Simulation summary

1. BaSrPtSi [R3m], (11-20) face, 4.3 Å thick layer: HSE06 electron work function 2.64 eV
2. ScInAlN3 [C2/c], (010) face, 9.3 Å thick layer: HSE06 (remark: doubtful: it includes the strain energy of another functional's geometry) E_surf 2.27 J m-2